Calculations on Mg₂AgAlTe₄ (magnesium silver aluminum telluride) [I4̄2m] with r2SCAN+rVV10 yield a hole effective mass (harmonic mean over directions) of 0.478 m0.
Calculations on Ba₂NbMoO₆ (barium niobium molybdenum oxide) [Fm3̄m] with r2SCAN (remark: not the ground state; doubtful) yield a lowest optical phonon frequency at Γ (imaginary shown as negative) of 116.4 1/cm.